| crystal | symmetry | theory | hole mass in the lightest direction [mₑ] | hole mass in the heaviest direction [mₑ] | holes' distance to the next band at their edge [eV] | electrons' least distance to the next band, among the states near their edge [eV] | holes' least distance to the next band, among the states near their edge [eV] | experimental value |
|---|---|---|---|---|---|---|---|---|
| copper monoiodide | C2/m | a calculation of effective masses (r2SCAN on HSE06+D3's structure, without spin-orbit coupling) | 0.35 | 2.73 | 0.09 | 0.50 | 0.00 | CuI (F-43m): hole mass 1.4 m_e (from emission band temperature shift, exciton-electron collision emission) |